Calculated properties

Compound	Space group	System	Method	Result
CHfNTi	No. 160	$\mathrm{N_{C}}^{×}$ defect, supercell of 28 atoms	AM05	density of states within about 0.4 eV of the Fermi energy 0.306 states/eV per atom
Co$_3$PtRh$_2$	No. 1	-	GGA-PBEsol	density of states within about 0.4 eV of the Fermi energy 1.211 states/eV per atom; spin polarisation of the electronic states near the Fermi level -15.16 %; maximum local spin moment 1.930 μB